WC run on C1 Hf2 N1 (space group No. 123) finished: bulk modulus = 275 GPa
PET-MAD-S 1.6 (machine-learned potential) run on As1 Bi1 Mg3 (space group No. 6) finished: bulk modulus = 40 GPa
PET-OMat-S (machine-learned potential) run on PdNiSi2 (space group Pmc21), (010) surface, 17.5 Å film finished: E_surf = 1.52 J m⁻²
r²SCAN+rVV10 run on Al1 Ga1 O3(010) surface (space group No. 9), 5.6 Å film finished: IP = 7.35 eV
DFT (LDA) run on NiAs-type SnCu(10-10) surface, 3.5 Å film finished: E_surf = 0.91 J m⁻²
DFT (LDA) run on CrCo2Si (space group Fm-3m), Nb substituting for Cr, 1 in 8 (remark: doubtful: it includes the strain energy of another functional's geometry) finished: substitution energy E_sub = -0.05 eV
MACE-MPA-0 (machine-learned potential) run on Y2Sc3InN6 (space group Pm), neutral Y vacancy (site 1 of 2), 36-atom cell, from the pure elements finished: ΔEf = 7.17 eV
DFT-PBE run on Ag1 As1 Bi1 I1 (space group No. 160) finished: a-axis length = 4.215 Å, length of lattice vector c = 22.88 Å
PBE+D3(BJ) run on S2 Se2 Sn1 Zr1 (space group No. 6), two-dimensional (2D) nanosheet, 1 layer (remark: doubtful) finished: WF = 5.89 eV
DFT-r2SCAN run on LuInAl2O6 (space group R3) finished: density ρ = 7.199 g/cm^3, mean nearest-neighbor separation = 1.935 Å, mean nearest-neighbour (NN) distance of lutetium for a coordination number of 6 = 2.271 Å, mean nearest-neighbour (NN) distance of indium for a coordination number of 6 = 2.214 Å
DFT-r2SCAN run on C1 Si3 (space group No. 44), neutral V_Si defect (site 2 of 3), 40-atom cell finished: largest host-atom relaxation distance = 0.441 Å
DFT-PBEsol run on Li2AgSn2, (001) film, about 10 Å thick (on the ordered crystal's own axes), with Na for the outermost Li (remark: doubtful) finished: near-Fermi-level density of states (DOS, window half-width ≈ 0.2 eV) = 0.510 states/eV per atom
rSCAN run on ordered Ga0.5Al0.5As0.5Sb0.5(11-20) surface (space group No. 160), 12.6 Å film finished: theoretical band gap = 0.91 eV
DFT-PBE run on Pd3 Si8 Ti5 (space group No. 6) finished: ΔEf = -0.56 eV/atom
DFT-PBE run on ordered Sn0.5Ge0.5Se0.5Te0.5 (space group No. 160), Sb_Te defect, 1 in 7 finished: theoretical maximum gap around the Fermi energy = 0.408 eV, theoretical electronic gap between occupied and empty levels = 0.000 eV
DFT-PBE run on Al1 O4 Ta1(100) surface (space group No. 12), 11.6 Å film finished: IP = 7.68 eV
HSE06@PBE run on Ag1 Cl1(10-10) surface (space group No. 186), 3.6 Å film finished: theoretical minimum direct energy gap = 3.301 eV; vs expt.: bulk Ag1 Cl1 (phase not stated): smallest direct gap 5.46 eV (4.2 K, exciton peak plus binding energy, optical absorption)
DFT (LDA) run on ordered Ge0.8125Si0.1875 (space group No. 8), neutral Li_i defect, 32-atom cell finished: theoretical electronic gap between occupied and empty levels = 0.000 eV
DFT-r2SCAN run on Cl6 Pb1 Rb2 (space group No. 225), neutral V_Rb defect, 36-atom cell finished: mean radial shift ⟨Δr⟩ of the defect's first neighbours (negative if inward) = 0.079 Å, largest host-atom relaxation distance = 0.079 Å
RPBE run on Si5P6O25 (space group R-3), neutral Si vacancy (site 3 of 3), 36-atom cell, from the pure elements finished: ΔEf = 13.33 eV
DFT-PBE run on Co1 Cu1(10-10) surface (space group No. 194), 6.5 Å film finished: net magnetic moment μ = 0.84 μ_B/atom
PBE0 run on Cd2 S2 Se1 Zn1 (space group No. 156), As_S defect (next to 3 Cd and 1 Zn), 25% As (remark: doubtful: the step to a band edge, which was taken from another method's bands, may not hold here) finished: theoretical electronic gap between occupied and empty levels = 0.000 eV
MEAM (force field) run on Ni6 Pt1 (space group No. 12) finished: bulk modulus = 198 GPa
DFT (LDA) run on ordered In0.5Ga0.5Se (space group No. 186), two-dimensional (2D) nanosheet, 2 layers (remark: doubtful) finished: IP = 5.98 eV
DFT-PBE run on Co2 Pd1(11-20) surface (space group No. 164), 5.3 Å film finished: E_surf = 1.83 J m⁻²
r²SCAN+rVV10 run on F1 Li1, neutral F_i defect, 32-atom cell, Li-rich (remark: doubtful: it includes the strain energy of another functional's geometry) finished: ΔEf = 8.35 eV
DFT (LDA) run on Al4AsP3 (space group P-43m) finished: ΔEf = -0.57 eV/atom
PBE+D3(BJ) run on In2 Se1 Te3 Zn1 (space group No. 8) finished: orientationally averaged effective hole mass (harmonic average) = 0.172 m₀, enthalpy of mixing ΔH_mix from the I-42m end members ZnIn2Se4 and ZnIn2Te4 = 7.686 meV/atom
rev-vdW-DF2 run on Cd1 P2 S6 Sn1 (space group No. 148), two-dimensional (2D) nanosheet, 2 layers finished: theoretical band gap = 1.57 eV
PET-OMat-S+D3(BJ) (machine-learned potential) run on FeSi-type RuSi, neutral V_Ru defect, 32-atom cell, Si-rich finished: ΔEf = 0.31 eV
DFT-r2SCAN run on ordered Sc0.25Al0.75N (space group No. 8) finished: theoretical maximum gap around the Fermi energy = 4.040 eV, theoretical electronic gap between occupied and empty levels = 4.040 eV
DFT (LDA) run on ordered Ga0.2Al0.8As (space group No. 44), neutral V_As defect (next to 3 Al and 1 Ga), 30-atom cell, from the pure elements finished: ΔEf = 3.81 eV